{"compound": "Si(110):H (one H per top Si atom) after 7.2 nm⁻² of the H is displaced by F", "system": "lateral cell area of 1.25 nm²", "method": "r²SCAN+rVV10", "number of severed backbonds in the slab cell": 0.0}
{"compound": "Si3N4(10-10) (β phase, clean surface + 1.5 adsorbed HCl per nm²)", "system": "lateral cell area of 1.32 nm²", "method": "r²SCAN+rVV10", "remark": "a rebuilt layer, which a real surface needn't reach", "number of severed backbonds in the slab cell": 3}
{"compound": "hydroxylated monoclinic ZrO2(-111), with 4.5 bridging OH per nm², after replacing 1.5 OH per nm² by Br", "system": "lateral cell area of 1.33 nm²", "method": "r²SCAN+rVV10", "number of severed backbonds in the slab cell": 0.0}
{"compound": "Ge(111):H (one H per top Ge atom) after 2.4 nm⁻² of the H is displaced by I", "system": "lateral cell area of 1.25 nm²", "method": "r²SCAN+rVV10", "number of severed backbonds in the slab cell": 0.0}
{"compound": "Cu(111) + 4.6 Cl/nm² (adsorbed on the bare surface)", "system": "lateral cell area of 0.66 nm²", "method": "r²SCAN+rVV10", "number of severed backbonds in the slab cell": 0.0}
{"compound": "Ir(111) + 7.9 I/nm² (adsorbed on the bare surface)", "system": "lateral cell area of 0.76 nm²", "method": "r²SCAN+rVV10", "number of severed backbonds in the slab cell": 0.0}
{"compound": "Mo(110) + 21.5 H/nm² (adsorbed on the bare surface)", "system": "lateral cell area of 0.84 nm²", "method": "r²SCAN+rVV10", "number of severed backbonds in the slab cell": 0.0}
{"compound": "F/diamond(100), coverage 4.0 F nm⁻², adsorbed on the clean 2×1 reconstruction with symmetric dimers", "system": "lateral cell area of 1.01 nm²", "method": "r²SCAN+rVV10", "remark": "r2SCAN+rVV10's magnetism here may be an artefact", "number of severed backbonds in the slab cell": 0.0}